Calculated properties

Calculations on a Zn3CdMgTe5(11-20) slab (R3m, no. 160) (thickness t = 8.8 Å) with HSE12s yield a calculated lowest direct band-gap energy E_dir of 2.714 eV.
With AM05, we obtain for the (110) surface of Sr3CaS4 (P4/mmm) (11.8 Å film) a calculated lowest direct band-gap energy E_dir of 2.526 eV.
Calculations on an InCa3N3(0001) slab (P6_3/m, no. 176) (thickness t = 7.5 Å) with r²SCAN+SOC yield a calculated lowest direct band-gap energy E_dir of 1.359 eV.
With SCAN, we obtain for an aluminium arsenide(110) slab (thickness t = 6.0 Å) a calculated lowest direct band-gap energy E_dir of 0.778 eV. Experimentally, bulk AlAs (zincblende, F-43m) has a smallest direct gap of 3.14 eV (300 K, transmission).